r²SCAN gives orthorhombic BaZnCl4 in No. 52 a volumetric mass density of 3.31 g/cm^3, an energy relative to the most stable decomposition products of -11 meV atom⁻¹ and a cohesive energy of 3.63 eV atom⁻¹.